First-principles data

| formula | symmetry | system | method | remark | result | measured |
|---|---|---|---|---|---|---|
| Ag3AlF8 | C222 | -1% uniaxial strain along [100] | PBEsol | - | D(E) averaged from about 0.4 eV below to about 0.4 eV above EF 0.515 states/eV per atom; total energy per atom referenced to zero strain 0.267 meV per atom; uniaxial normal stress (compression negative) -0.275 GPa | - |
| TiPdAu6 | C2/m | under uniaxial strain of -2% in the [100] direction | SevenNet-0 (machine-learned potential) | - | volume per atom 17.3 Å³/atom | - |
| TiOsFeAl | F-43m | (001)-plane biaxial strain: +3.6% | HSE12s | - | theoretical E_gap 0.00 eV | - |
| YNi4Ga2Al | R-3m | - | PBEsol | - | D(E) averaged from about 0.2 eV below to about 0.2 eV above EF 0.484 states/eV per atom | - |
| Sc3S4 | I-43d | - | PBEsol | - | D(E) averaged from about 0.4 eV below to about 0.4 eV above EF 0.627 states/eV per atom | - |
| Bi2YS4Cl | C2/m | - | PBEsol | without LO-TO splitting | maximum zone-center phonon frequency (no LO-TO splitting) 306 cm-1 | - |
| beta-MnB | - | +−+− spin arrangement | LDA | - | theoretical E_gap 0.00 eV | MnB (Pnma): band gap 0 eV (a metal, no gap) |
| IrC6N6H3 | P-31m | - | PBEsol | - | K0 53 GPa | - |
| Cd4SSe3 | P4/mmm | - | PBEsol | - | volume per atom 21.8 Å³/atom | - |
| Cs2NaFeI6 | P-3m1 | - | PBEsol | - | volume per atom 40.4 Å³/atom | - |
| NaMg2AlSeS3 | Cm | - | mTASK | - | theoretical E_gap 5.90 eV | - |
| LaAlWO6 | P312 | - | GAM | - | theoretical E_gap 3.05 eV | - |